| Crystal | Symmetry | System | Functional | Remark | ΔE_rxn per atom removed (overall reaction) [eV] |
|---|---|---|---|---|---|
| ZrF4 (bulk) | C2/c | etch reaction ZrF4(s) + 2 CH3COOH(g) → ZrF2(CH3COO)2(g) + 2 HF(g) | HSE06-D3(BJ)//r2SCAN+rVV10 | only r2SCAN+rVV10 has a lab check's verdict | 2.50 |
| (-111) surface of HfF4 | - | reaction Hf* + 4 F* + 4 Hhfac(g) → Hf vacancy + Hf(hfac)4(g) + 4 HF(g) at a top Hf atom (originally bonded to 6 F), 1.78 nm² cell | ωB97M-V//r2SCAN+rVV10 | r2SCAN+rVV10 missed its lab check on which materials etch | 1.98 |
| fluorinated monoclinic HfO2(-111), with 18.3 F per nm² | - | reaction Hf* + 4 F* + CF3COOH(g) → Hf vacancy + HfF3(CF3COO)(g) + HF(g) at a top Hf atom (originally bonded to 6 F; already out on the surface, 6.3 Å from its lattice site), in a rebuilt form of the surface, 1.31 nm² cell | ωB97M-V//r2SCAN+rVV10 | r2SCAN+rVV10 missed its lab check on which materials etch; the surface has many rebuilt forms, and lower ones may exist; the surface is metastable, as it has a lower form | 2.82 |
| ScF3 (bulk) | Pm-3m | etch reaction ScF3(s) + Hacnac(g) → ScF2(acnac)(g) + HF(g) (acnac = 4-iminopent-2-en-2-olate) | RPBE//r2SCAN+rVV10 | only r2SCAN+rVV10 has a lab check's verdict | 2.11 |